First-principles data

According to RPBE on rescaled r2SCAN geometries, the V_C–F complex in trigonal ditantalum carbide (No. 164) (remark: not checked against measurements) has a base-10 logarithm of the number of vacancies per host atom needed to bind half of the fluorine atoms at 100 °C of -16.0, a base-10 logarithm of the number of vacancies per host atom needed to bind half of the fluorine atoms at 400 °C of -9.4 and a base-10 logarithm of the number of vacancies per host atom needed to bind half of the fluorine atoms at 800 °C of -6.3.
At the PBEsol on rescaled r2SCAN geometries level, the V_Al–F complex in hexagonal AlTa2C (No. 194) (remark: not checked against measurements) shows a base-10 logarithm of the number of vacancies per host atom needed to bind half of the fluorine atoms at 100 °C of -15.9, a base-10 logarithm of the number of vacancies per host atom needed to bind half of the fluorine atoms at 400 °C of -9.2 and a base-10 logarithm of the number of vacancies per host atom needed to bind half of the fluorine atoms at 800 °C of -6.1.